Calculated properties

Compound, Space group, Theory, Remark, Result
Cu–BP (001) interface, -, r²SCAN, -, interface energy per unit area 1.35 J m⁻²
IrP3 (100)/BaTe3 (001) interface, -, r2SCAN+rVV10, -, work of separation W_sep 1.07 J m⁻²; shortest nearest-neighbor distance across the interface 2.53 angstrom; interfacial dipole 0.373 eV
PtSSe/HgI2 vdW heterojunction, -, r2SCAN+rVV10 with HSE06 band edges, -, CBM of PtSSe relative to HgI2 -0.00626 eV
Sn3Tc/a-ZrO2, -, r2SCAN with HSE06 band edges, a learned potential made the glass; doubtful, φ_Bp 3.64 eV
Ge (100)/c-BN (100) interface, -, r2SCAN+rVV10, -, shortest nearest-neighbor distance across the interface 1.85 angstrom
P63/mmc Mg(0001) on R-3m KYS2(0001), -, r2SCAN+rVV10, this method failed a lab check: work of separation, work of separation W_sep 0.193 J m⁻²
P63/mmc Dy(10-10) on P21/c TaON(100), -, r2SCAN+rVV10 with HSE06 band edges, this method failed a lab check: a barrier's change between two metals on one substrate; 4f levels left out, φ_Bn 0.566 eV; φ_Bp 2.51 eV
MgIn2S4 (100) covered by CaTiO3 (010), -, r2SCAN+rVV10 with HSE06 band edges, -, VBM of CaTiO3 relative to MgIn2S4 -1.21 eV; CBM of CaTiO3 relative to MgIn2S4 -0.0139 eV
Fe (110) coating on ZnAl2O4 (001) (spinel type), -, r2SCAN+rVV10, this method failed a lab check: a work of adhesion's change between two substrates, work of separation W_sep 1.19 J m⁻²; adhesion work (no more than twice the surface energy of the metal) 1.19 J m⁻²; contact angle 125 deg
ZnSnP2 (110)/Si (110) interface, -, r2SCAN+rVV10, -, work of separation W_sep 2.70 J m⁻²; shortest nearest-neighbor distance across the interface 2.26 angstrom; interfacial dipole -0.192 eV
Al5Ni2Y, No. 71, r²SCAN, -, "W_adh with Mg(0001) (DFT, r²SCAN) 1.57 J m⁻²; interfacial energy with Mg(0001) (r2SCAN) 0.49 J m⁻²; W_ad/W_coh with Mg(0001) (r2SCAN) 1.281"
KI (100) covered by Lu2Ti2O7 (100), -, r2SCAN+rVV10 with HSE06 band edges, -, VBM of Lu2Ti2O7 relative to KI -0.482 eV; CBM of Lu2Ti2O7 relative to KI -0.921 eV
SrFI/MoS2 vdW heterojunction, -, r2SCAN+rVV10, -, interface binding energy 12.1 meV Å⁻²; van der Waals gap 3.66 angstrom; interfacial dipole -0.0748 eV
"I4/mmm ZrH2(101) on Fdd2 Ba3P4(100), fit 3", -, r2SCAN+rVV10, -, shortest nearest-neighbor distance across the interface 2.19 angstrom
Ir2P (111)/GeSe (100) interface, -, r2SCAN+rVV10, -, shortest nearest-neighbor distance across the interface 2.40 angstrom; interfacial dipole 0.699 eV
bilayer TaNi2Se3, -, r2SCAN+rVV10, this method failed a lab check: work of separation, ideal work of separation 0.346 J m⁻²
Rh (111) coating on HfSiO4 (101) (zircon type), -, r2SCAN+rVV10, -, interlayer distance at the interface 2.24 angstrom
TiSi2 (111) [Fddd]/TbMg (100) interface, -, r2SCAN+rVV10, -, work of separation W_sep 3.12 J m⁻²; shortest nearest-neighbor distance across the interface 2.69 angstrom; ΔΦ (TiSi2 relative to TbMg) 1.66 eV
CrB4 (101)/Rh2P (100) interface, -, r2SCAN+rVV10, -, work of separation W_sep 4.50 J m⁻²; shortest nearest-neighbor distance across the interface 2.12 angstrom; ΔΦ (CrB4 relative to Rh2P) 0.633 eV
"Ge4As2Te7 (0001)/FeSe2 (010) interface, lattice match 3", -, r2SCAN+rVV10, -, work of separation W_sep 0.482 J m⁻²; shortest nearest-neighbor distance across the interface 2.74 angstrom; interfacial dipole -0.303 eV
Au (100)/LaSF (001) interface, -, r2SCAN+rVV10, -, shortest nearest-neighbor distance across the interface 2.49 angstrom; interfacial dipole 0.478 eV
CdS0.8125Se0.1875/MgSe on InP(001), -, HSE06+SOC, -, CBM of MgSe relative to CdS0.8125Se0.1875 1.23 eV; VBM of CdS0.8125Se0.1875 relative to MgSe 0.384 eV; calculated E_g(CdS0.8125Se0.1875) 1.90 eV; calculated E_g(MgSe) 3.52 eV
"Fm-3m Xe(110) on F-43m NbRuSb(110), fit 3", -, r2SCAN+rVV10, -, work of separation W_sep 0.228 J m⁻²; shortest nearest-neighbor distance across the interface 3.08 angstrom; interfacial dipole -0.780 eV
LaTaO4 (001)/cubic CdSe (110) interface, -, r2SCAN+rVV10, -, work of separation W_sep 0.574 J m⁻²; shortest nearest-neighbor distance across the interface 2.19 angstrom; interfacial dipole -1.31 eV
C2/m Al2O3(100) on P-4m2 AlInP2(001) [zincblende (100)], -, r2SCAN+rVV10, -, work of separation W_sep 0.509 J m⁻²; shortest nearest-neighbor distance across the interface 2.38 angstrom; interfacial dipole -0.608 eV
Ba4Sb2O (001)/GaAs (100) interface, -, r2SCAN+rVV10, -, work of separation W_sep 0.763 J m⁻²; shortest nearest-neighbor distance across the interface 2.65 angstrom; interfacial dipole -1.10 eV
"film of monoclinic MoO2 (100) on Si2N2O (010), lattice match 3", -, r2SCAN+rVV10 with HSE06 band edges, this method failed a lab check: a barrier's change between two metals on one substrate, φ_Bn 4.68 eV; φ_Bp 1.97 eV
"Si (110) covered by Gd3NbO7 (100), lattice match 2", -, r2SCAN+rVV10 with HSE06 band edges, 4f levels left out, VBM of Gd3NbO7 relative to Si -3.19 eV; CBM of Gd3NbO7 relative to Si -0.0487 eV
Cu6Sn5 (001)/Nb (110) interface, -, r2SCAN+rVV10, -, work of separation W_sep 3.02 J m⁻²; shortest nearest-neighbor distance across the interface 2.54 angstrom; ΔΦ (Cu6Sn5 relative to Nb) -0.248 eV
HfNi on amorphous SiO2, -, r2SCAN with HSE06 band edges, a learned potential made the glass; doubtful, φ_Bp 5.47 eV
S in Al at 650 K, -, r²SCAN, -, grain-boundary segregation free energy ΔG_seg -1.06 eV; GB segregation energy at the energetically preferred site -1.35 eV; solute-induced volume change ΔV per solute atom 6.94 Å³
TiTc (100)/cubic SrZrO3 (100) interface, -, r2SCAN+rVV10, this method failed a lab check: work of separation, work of separation W_sep 2.26 J m⁻²